Simulation summary

Q: What does r²SCAN give for V_Sr (q = 0) (site 1 of 3) in BaSr5Mg4 [P4/mmm] (40-atom cell)?
A: The mean density of states in a window of roughly ±0.4 eV centred on EF is 1.034 states/eV per atom.

Q: What does MACE-MPA-0 (machine-learned potential) give for V_Ti (q = 0) (site 1 of 4) in Ti7CN6 [C2/m] (42-atom cell, from the pure elements)?
A: The energy of formation is 4.45 eV.

Q: What does r²SCAN give for the (100) surface plane of TaNb2Mo3 [Pmma] (9.1 Å film) (remark: doubtful)?
A: The mean density of states in a window of roughly ±0.2 eV centred on EF is 0.846 states/eV per atom.

Task: estimate the r2SCAN+D3(BJ)-ATM+SOC result for the (100) surface plane of In2PSb [C2] (17.5 Å film) (remark: doubtful: it includes the strain energy of another functional's geometry).
Answer: surface formation energy 0.66 J m⁻²